Computed values

formula	symmetry	system	method	remark	oxygen 1s core-electron binding energy minus its value at the same site in the defect-free lattice [eV]	O 1s core-level shift with respect to the site-averaged pristine bulk value [eV]
Ga1 In1 O4 Zn1	P2/m	Li–Sn complex (Li_Zn–Sn_Ga), Ga and Zn ordered in rows, charge 0, atom: O with 1 Ga at 1.89 Å, 1 Zn at 2.01 Å, 1 Li at 2.08 Å and 1 Sn at 2.08 Å, 2.1 Å from the defect	HSE06 ΔSCF on r2SCAN geometries	such values missed their lab check	0.25	0.32